Computed values

GeC [R-3m], (11-20) surface, 16.3 Å film / DFT-LDA (remark: doubtful: it includes the strain energy of another functional's geometry) / surface energy 1.9 J/m2
Si2GeN4 (010) surface [P21/m], 5.9 Å thick film / DFT (PBEsol) / surface energy 2.5 J/m2
MoRuGe2 (100) surface [P21], 4.9 Å thick film / r2SCAN meta-GGA (remark: doubtful: it includes the strain energy of another functional's geometry) / surface energy 1.7 J/m2
PbBi (001) surface [Fm-3m], 6.4 Å thick film / DFT (PBEsol) / surface energy 0.2 J/m2
CeFeCoP2 (100) surface [I-4m2], 7.5 Å thick film / DFT (PBEsol) (remark: doubtful: it includes the strain energy of another functional's geometry) / surface energy 1.9 J/m2
NaYS2 (11-20) surface [R-3m], 4.0 Å thick film / PET-OMat-S (machine-learned potential) / surface energy 0.6 J/m2
Na2CoSnO4 (010) surface [C2/m], 7.9 Å thick film / DFT (PBE) / surface energy 0.8 J/m2
Ti3CN2 (10-10) surface [P-3m1], 5.2 Å thick film / DFT (PBE) / surface energy 3.0 J/m2
SrSi2 (11-20) surface [R-3m], 3.9 Å thick film / DFT (PBE) (remark: doubtful: it includes the strain energy of another functional's geometry) / surface energy 0.7 J/m2
B2 RuAl (110) surface [Pm-3m], 8.4 Å thick film / DFT (PBE) (remark: doubtful: it includes the strain energy of another functional's geometry) / surface energy 2.2 J/m2
Co2Pd (11-20) surface [P-3m1], 5.3 Å thick film / DFT (PBE) / surface energy 1.8 J/m2
RbKCu2O4 (010) surface [Amm2], 11.7 Å thick film / DFT (PBEsol) / surface energy 0.2 J/m2
Ni2GeSi [Pmn21], (010) surface, 5.3 Å film / DFT (PBE) / surface energy 1.6 J/m2
Cd4S3Se (010) surface [Cm], 8.5 Å thick film / PET-MAD-S 1.6+D3(BJ) (machine-learned potential) / surface energy 0.5 J/m2
Re2C [P63/mmc], (10-10) surface, 7.4 Å film / PET-MAD-S 1.6 (machine-learned potential) / surface energy 3.7 J/m2
CaF2-type CoSi2 (111) surface, 12.3 Å thick film / WC (remark: doubtful: it includes the strain energy of another functional's geometry) / surface energy 1.7 J/m2